diamond cubic Si, Al–Pt defect pair (Al_Si–Pt_Si), charge 0, spin 1/2, about C1 symmetry, nucleus: Si with 4 Si at 2.34 to 2.35 Å, 6.12 Å from the atom with the most spin, mean of 2 alike / DFT-HSE06 (remark: the isotropic part lacks core polarization) / A_iso(²⁹Si): -20.6 MHz / ²⁹Si anisotropic hyperfine parameter b (with A∥ = a + 2b): -4.92 MHz
SiO₂ (amorphous, dried, strained and exposed Si, free OH: 1.4/nm²), surface O atom (bonded to Si, and to Si of the adsorbate; 0.9 Å below the adsorbate-free surface's top heavy atom) beside reacted SiHMe3 (split into C3H9Si (on O) and H (on Si)), coverage 0.69 per nm² / r²SCAN ΔSCF on r²SCAN+rVV10 geometries (remark: its lab check passed, but had no case like this; one small patch, and a learned potential made the glass; the surface is metastable, as it has a lower form; other products may be lower) / O 1s XPS binding energy referred to the vacuum level of the surface before adsorption and calibrated to a single measured peak: 537.44 eV / oxygen 1s core-electron binding energy shift (ΔCEBE) from the same level in the substrate: -0.73 eV / O 1s XPS shift due to initial-state effects, measured from the substrate's own peak: -0.60 eV / final-state contribution to the O 1s core-level shift relative to the substrate peak: -0.13 eV
(110) face of bcc molybdenum carrying 8.0 F atoms/nm² annealed from a random as-deposited configuration, mean of 2 samples, 112 Å² surface cell / r²SCAN + Boltzmann transport (remark: this method missed its lab check) / diffuse scattering fraction 1 - p (0 for specular scattering): 0.564 / ⟨Δρ·d⟩ per surface, average over current directions, thick film: 5.94 μΩ cm nm / one surface's contribution to (ρ − ρ0)d in a thick film with current along [001]: 6.79 μΩ cm nm / one surface's contribution to (ρ − ρ0)d in a thick film with current along [11̄0]: 5.09 μΩ cm nm
gaseous CH3Br, name: bromomethane / ωB97M-V//ωB97X-D3(BJ) (remark: not checked against measurements) / adiabatic electron affinity for forming the anion as weakly bound fragments: 0.46 eV / VDE (anion optimizes to a loose complex of fragments): 3.38 eV
β-Si₃N₄ (0001) surface with NH₂ and NH densities of 6.0 and 6.0 nm⁻², respectively, reaction N-H* + N-SiH2(NEt2)* → (N)2SiH2* + HNEt2 (later ligand exchange; following N-H* + SiH2(NEt2)2 → N-SiH2(NEt2)* + HNEt2; the grafted Si is bonded to one NH of the surface), 1.50 nm² cell / r²SCAN+rVV10 / Bader charge of reacting Si (TS): 3.06 e
N on O's site in amorphous In-Ga-Zn oxide (In:Ga:Zn = 3:1:2), at an O site originally bonded to In at 2.10 Å, In at 2.18 Å, In at 2.21 Å, In at 2.27 Å, Fermi level at the conduction band minimum, against ½N2 and ½O2 / DFT-HSE06 (remark: a learned potential made the glass; not checked against measurements, and a related check on crystals missed; one site in one model) / E_form, charge state -1: 4.05 eV
isolated slab with 8 metal-atom layers built from bulk P42/nmc HfO₂ in the (100) orientation, indexed on a 3.6 × 3.6 × 5.2 Å cell, with 4 H2O taken up on each face per 37 Å² cell / r²SCAN+rVV10 (remark: not checked against measurements; it may have no barrier to the lower form; some molecules are loosely bound and turn easily; sensitive to the arrangement of H; only metastable) / effective coordination number in cation layer 1, counted from the surface with the higher vacuum level: 6.6 / effective coordination number in cation layer 2, counted from the surface with the higher vacuum level: 7.0 / effective coordination number in cation layer 3, counted from the surface with the higher vacuum level: 7.0 / effective coordination number in cation layer 4, counted from the surface with the higher vacuum level: 6.7 / effective coordination number in cation layer 5, counted from the surface with the higher vacuum level: 6.9 / effective coordination number in cation layer 6, counted from the surface with the higher vacuum level: 6.6
reaction TiCpNCl* → TiCpCl* + N* on N/Ti-terminated TiN(100) / harmonic transition-state theory on r²SCAN+rVV10//rev-vdW-DF2 (remark: the same calculation in rev-vdW-DF2 missed its lab check on barriers) / log₁₀ of the forward rate constant kf (s⁻¹) at 200 °C: -15.7 / log₁₀ of the forward rate constant kf (s⁻¹) at 300 °C: -10.7 / log₁₀ of the forward rate constant kf (s⁻¹) at 400 °C: -7.2 / base-10 logarithm of the per-site reverse rate constant in s⁻¹ at 300 °C and unit coverages: 11.1
zircon-type ZrSiO₄, Zr-site Sb (Sb_Zr) / DFT-HSE06 / nearest-neighbour Sb–O distance, charge state +1: 2.06 angstrom / Sb displacement from the ideal lattice site, charge state +1: 0.00 angstrom / nearest-neighbour Sb–O distance, charge state -1: 2.25 angstrom / Sb displacement from the ideal lattice site, charge state -1: 0.00 angstrom
bare W(100), one impact of a neutral 8 eV He atom, incident along the normal, on a line that passes 1.41 Å from W at the top and 1.74 Å from W at the top, slab at 0 K, depths below the host's highest atom, negative above it / r²SCAN molecular dynamics (remark: the total energy wasn't well conserved; one trajectory, not a mean) / potential energy gain after 90.6 fs: 0.44 eV
Mn at the coincidence-lattice interface between Cu(111) and Si-terminated 3C-SiC(111), one solute atom per 0.72 nm², matched at 13:9 surface cells, rotated by 13.9°, SiC strained by -1.4% and -1.4% / DFT-r2SCAN (remark: not checked against measurements; an idealized interface, with no sites tried inside the SiC; may not be fully relaxed; the conductor would break within itself first; includes a transfer of charge that parted faces wouldn't have) / surface segregation energy, substitutional solute in bulk Cu to the SiC fracture surface, negative if bound: -0.20 eV
the aqueous cleavage of the Si-N bond of Si(NH2)2(OH)-NHSiH3 (a cluster model of silicon nitride) by two HF, 3 further explicit waters, etchant at 1 mol/L, its parts already together, an alternative to the lowest path found, associative path / r²SCAN-D4/SMD//B3LYP-D4 (remark: this method missed its lab check; ωB97M-V's Si-N barriers are far below those from measured etch rates) / overall free-energy barrier ΔG‡ (25 °C, largest climb from the reactants or any earlier minimum): 52.7 kJ mol⁻¹
amorphous GaZnO_x (Ga/Zn = 5/1), O atom (bonded to 2 Ga and 1 Zn; 3.04 Å from the defect) at an O vacancy holding two H (charge +2; as one H on metal and a hydroxyl; the missing O was bonded to 3 Ga; nearest metals Ga at 1.8 Å, Ga at 1.9 Å, Ga at 2.2 Å, Ga at 3.4 Å and Ga at 3.7 Å) / DFT-r2SCAN (remark: not checked against measurements; a learned potential made the glass; without the cell's charged background, about 0.2 eV higher per unit of positive charge; with the core hole its sign may differ) / initial-state oxygen 1s core-electron binding energy minus its mean value in the film without defects: 0.47 eV / initial-state contribution to the O 1s binding energy shift, referenced to the same atom with no defect present: 0.37 eV
amorphous In-Ga-Zn-O (In:Ga:Zn = 5:1:3), O atom (bonded to 2 In and 1 Zn; 3.50 Å from the defect) at interstitial H (charge -1; as a hydroxyl; nearest metals Zn at 2.7 Å, In at 2.8 Å, In at 2.8 Å, In at 2.8 Å and Zn at 2.9 Å) / DFT-r2SCAN (remark: not checked against measurements; a learned potential made the glass; it may ionize in a larger cell; metals trap two of the electrons, and in HSE06 such forms are almost never as stable as charge +1; includes a lasting rearrangement of the glass; without the cell's charged background, about 0.2 eV higher per unit of positive charge; with the core hole its sign may differ) / initial-state oxygen 1s core-electron binding energy minus its mean value in the film without defects: -0.39 eV / initial-state contribution to the O 1s binding energy shift, referenced to the same atom with no defect present: -0.02 eV
bare wurtzite ZnO(10-10), surface Zn atom (bonded to O, and to 2 N of the adsorbate; 1.5 Å above the adsorbate-free surface's top heavy atom) beside the adsorbed product of the step Hf(NMe2)3* → Hf(NMe2)2* + NMe2* (earlier: Hf(NMe2)4 dissociates at its bond to NMe2), coverage 0.75 per nm² / PBEsol ΔSCF on r²SCAN+rVV10 geometries (remark: its lab check passed, but had no case like this; its calibration, in a metal, may not carry over; the product may have lower forms) / Zn 2p3/2 XPS binding energy referred to the vacuum level of the surface before adsorption and calibrated to a single measured peak: 1027.34 eV
gaseous TiF, name: titanium monofluoride / ωB97X-D3(BJ) / Ti–F separation: 1.815 angstrom
Al3Sc, (221) surface, L12 structure, unreconstructed, vicinal to (111), lowest-energy edge termination in PBEsol at midway chemical potentials, whose least coordinated atom is Sc with 7 neighbours, with 0.33 more Sc atoms per period than the crystal and its terraces would have / RPBE on rescaled PBEsol geometries (remark: not checked against measurements) / WF: 3.81 eV
amorphous InZnO_x (In/Zn = 1/3), O atom (bonded to 2 In and 2 Zn; 3.88 Å from the defect) at an O vacancy (charge 0; the missing O was bonded to 1 In and 3 Zn; nearest metals Zn at 1.7 Å, Zn at 1.9 Å, In at 2.2 Å, Zn at 2.4 Å and Zn at 3.1 Å) / DFT-r2SCAN (remark: such values missed their lab check; a learned potential made the glass; it may ionize in a larger cell) / ¹⁷O quadrupolar coupling constant C_Q: 3.47 MHz / electric field gradient asymmetry parameter: 0.47
Mo substituting for Si at the (110) twin boundary in MnP-type NiSi, 2.94 solute atoms per nm² / PBEsol + Landauer transport (remark: the same calculation in r2SCAN missed its lab check on pure metals' clean boundaries; may not be converged) / ΔγGB (specific resistance change from the clean GB): 0.84 fΩ m² / Sharvin-corrected specific resistance: 1.98 fΩ m² / mean electron reflection probability: 55.0 % / areal Landauer conductance: 0.2772 ×10¹⁵ S/m²
isolated Sc⁰–In⁰ atom pair, lowest electronic state found, spin-unrestricted / scalar-relativistic r²SCAN (remark: the basis may hold a barely bound electron too tightly) / ⟨S²⟩(R = 0.25 Å): 2.00
aqueous [Al(OH)2(H2O)3]⁺, trigonal bipyramidal, singlet / ωB97M-V/SMD//B3LYP-D4 with 12 explicit outer waters / average total charge on the outer waters (IAO analysis): 0.33 e
acidic Hf–O hydrolysis (cluster: Hf(OH)₂F-OHf(OH)₃, model for: HfO₂, etchant: aq. H₃O⁺), 3 further explicit waters, etchant at 1 mol/L, hydrolysis / ωB97M-V/C-PCM//B3LYP-D4 (remark: this method missed its lab check; the metal has fewer neighbors than in many solids, so may react far more easily than its film; the metal may hold too few waters; ωB97M-V's barriers on metals are below measured ones; forms with a further bridge, which can be much lower, were left out) / overall free-energy barrier ΔG‡ (25 °C, largest climb from the reactants or any earlier minimum): 70.7 kJ mol⁻¹ / common logarithm of the transition-state theory (TST) rate per bond per second in 1 molar etchant at 25 °C: 0.4
atomic N adsorbed on Ir(111) precovered with 5.8 CH per nm², 1.03 nm² cell / rev-vdW-DF2 / shortest N-Ir distance (adsorbate N, surface Ir): 1.95 angstrom
wurtzite GaN (space group P6₃mc), Fe interstitial defect (Feᵢ), charge +1, spin 3/2, about C3v symmetry, nucleus: Ga with 4 N at 1.94 to 1.97 Å, 4.06 Å from the atom with the most spin, mean of 3 alike / DD-PBE0 on HSE06 geometries (remark: the isotropic part lacks core polarization) / ⁶⁹Ga isotropic hyperfine coupling: 10.3 MHz / Ga-69 dipolar hyperfine constant A_dip (A∥ = A_iso + 2A_dip): 0.92 MHz